Calculated properties

| crystal | space group | case | theory | remark | surface energy σ [J/m2] |
|---|---|---|---|---|---|
| LiPbInO₄ | Imma | (110) face | r2SCAN+rVV10 | may be polar | 1.19 |
| V₅Ga₂C₃ | R-3m | (0001) face | r²SCAN | - | 2.40 |
| Fe₁₃Ge₂ | P-1 | (011) face | r²SCAN | - | 2.09 |
| MgZr₂Cu | P4mm | (102) face | r²SCAN | - | 1.53 |
| CsErZnSe3 | Cmcm | (011) surface | r²SCAN | - | 0.39 |
| Hf₂CdN | P6₃/mmc | (10-10) face | r²SCAN | - | 1.73 |
| NbFeGe | P-62m | (011) face | r²SCAN | - | 2.20 |
| Ba2InO3Cl | P4/nmm | (001) surface | r²SCAN | - | 0.15 |
| Pr2AuP3 | Pnma | (101) surface | r²SCAN | perhaps lowered by a distortion | 0.91 |
| NaAu₂Sb₂ | C2/m | (31-1) face | r2SCAN+rVV10 | - | 0.56 |
| ordered CdGeAs₀.₅P₁.₅ | C2 | (101) face | r2SCAN+rVV10 | - | 0.84 |
| BaP2 | P21/c | (010) surface | r²SCAN | may be polar | 0.67 |
| erbium(III) selenite | P-1 | (111) face | r²SCAN | - | 0.37 |
| Zr₅TaSi₄ | P4/m | (121) face | r²SCAN | - | 2.06 |
| BaGeTeO₆ | P312 | (0001) face | r²SCAN | - | 0.94 |
| Hf5ZrN6 | C2/m | (20-1) surface | r²SCAN | - | 1.66 |
| Ga₂SnO₄ | Ama2 | (001) face | r²SCAN | may be polar | 1.05 |
| AlGeSe | R-3m | (0001) face | r2SCAN+D4 | - | 0.10 |
| LiSr₃Pd | Pnma | (100) face | r²SCAN | - | 0.37 |
| TiTaC₂ | R-3m | (10-14) face | r²SCAN | - | 1.70 |
| Mg₃₆MoIr₁₇ | P4/mmm | (111) face | r²SCAN | - | 1.61 |
| ordered TiGe₀.₅Si₁.₅ | C222₁ | (101) face | r²SCAN | - | 1.75 |
| Mg₂Ni₄C | Fd-3m | (311) face, without spin polarization | r²SCAN | perhaps lowered by a distortion | 0.65 |
| ordered UGa₀.₅Al₁.₅ | R-3m | (01-15) face | r²SCAN | - | 1.35 |